Simulation summary

2H-AlN, vacancy-vacancy pair (Vac_Al–Vac_N), charge -1, spin 1/2, about Cs symmetry, nucleus: Al with 3 N at 1.84 to 1.85 Å, with the most spin, mean of 2 alike | r²SCAN on HSE06 geometries | e²qQ/h of ²⁷Al 19.1 MHz | spin density integrated over the atom's Voronoi cell 0.250 electrons
Hf0.5Zr0.5O2:Ti (Pca2₁, Ti on 6.25% of cation sites), -2% biaxially strained (111) film, disorder represented by a single Hf15Zr15Ti2O64 SQS, concerted polarization flip along the tetragonal pathway | r2SCAN meta-GGA (remark: not checked against measurements) | polarization switching barrier 42.3 meV per formula unit | energy of the switched state relative to the initial state, with the dopant sites unchanged -0.9 meV per formula unit | half of the polarisation reversal 2P_s along the c-axis 55.6 μC cm⁻²